Calculated properties

According to r²SCAN, intermetallic MoPt2 (Immm) has a ρ_calc of 17.81 g/cm^3, an energy relative to competing phases of -70 meV/atom, a cohesion energy of 6.03 eV atom⁻¹ and a DOS at the Fermi level of 0.60 per eV per atom. According to r²SCAN, Ca5Ge2Bi (I4/mcm) has a ρ_calc of 4.01 g/cm^3, an energy relative to competing phases of -14 meV/atom, a cohesion energy of 3.42 eV atom⁻¹ and a DOS at the Fermi level of 0.06 per eV per atom.